Formula	Symmetry	Functional	Lowest intraband plasma frequency over all polarization directions [eV]	Highest Drude plasma frequency along any direction [eV]	Fermi velocity (RMS average) [10⁵ m/s]	ρλ figure of merit [10⁻¹⁶ Ω m²]	(ρλ)_min (best transport axis) [10⁻¹⁶ Ω m²]	Resistivity times electron mean free path along the axis where the product is largest [10⁻¹⁶ Ω m²]
hafnium tin telluride (Hf2SnTe2)	R-3m	r²SCAN+rVV10	1.78	4.11	7.46	30.5	22.4	114.5